When LaYFe₂C₄ (P1) (1 + 1 superlattice) is calculated with SevenNet-0 (machine-learned potential), the bulk modulus is 151 GPa. When Sc₄CoZnAl₂ (R3̄m) is calculated with SevenNet-0 (machine-learned potential), the bulk modulus is 73 GPa. When TiRhCu4 (F-43m) is calculated with DFT-PBEsol, the bulk modulus is 189 GPa. We ran PET-OMat-S (machine-learned potential) on NbFe₂Pt (P4/mmm) and found that its bulk modulus is 99 GPa. When BaLaLuO₂ (P4/mmm) (1 + 1 superlattice) is calculated with SevenNet-0 (machine-learned potential), the bulk modulus is 39 GPa. We ran DFT (LDA) on NiAs-type AlAs (P63/mmc) and found that its bulk modulus is 93 GPa. As measured, it has a bulk modulus of 73 GPa (NiAs type, high-pressure phase, extrapolated to zero pressure, EDXD). We ran PET-MAD-S 1.6 (machine-learned potential) on MgHfNbC (P2/c) (2 + 2 superlattice) and found that its bulk modulus is 96 GPa. When Co₄Fe₂AlGa (Pmmn) (2 + 2 superlattice) is calculated with DFT-r2SCAN, the bulk modulus is 200 GPa. When Nb₂ZrTiSi₄ (Pm) is calculated with SevenNet-0 (machine-learned potential), the bulk modulus is 147 GPa. When Ta2NbMo3 (C2/m) is calculated with PET-MAD-S 1.6 (machine-learned potential), the bulk modulus is 159 GPa. We ran SevenNet-l3i5 (machine-learned potential) on Zr3N (R-3c) and found that its bulk modulus is 136 GPa. We ran vdW-DF-cx on ordered Al₀.₅Ga₀.₅N (P3m1) (1 + 1 superlattice) and found that its bulk modulus is 189 GPa. When Pd₂AuZn (P4/mmm) is calculated with PET-MAD-S 1.6 (machine-learned potential), the bulk modulus is 141 GPa. We ran SevenNet-0 (machine-learned potential) on HfZrTiN (Cm) (1 + 1 superlattice) and found that its bulk modulus is 121 GPa. We ran SevenNet-l3i5 (machine-learned potential) on LuScNi₂Al₄ (C2/m) (2 + 2 superlattice) and found that its bulk modulus is 99 GPa. When Nb₆GeSb (P4̄m2) (2 + 2 superlattice) is calculated with PET-OMat-S (machine-learned potential), the bulk modulus is 160 GPa.